V_Mg[0] (12-fold site) in Sr-Mg-Zn compound SrMg8Zn4 (#12) (relative to the pure elements, supercell of 26 atoms) was studied in HSE (remark: doubtful: it includes the strain energy of another functional's geometry), where its formation energy equals 0.98 eV.
Si_Au[0] in gold copper silicide (AuCuSi2) (#10) (relative to the pure elements, supercell of 32 atoms) was studied in r²SCAN, where its formation energy equals 1.92 eV.
Within PET-MAD-S 1.6 (machine-learned potential), a neutral Mg interstitial in CaMg6Y2 (P-31m) (54-atom cell, from the pure elements) is found to have a formation energy of 0.28 eV.
Within PET-MAD-S 1.6 (machine-learned potential), a neutral Ga-on-Sb antisite in GaSb (R-3m) (28-atom cell, Ga-rich) is found to have a formation energy of 0.31 eV.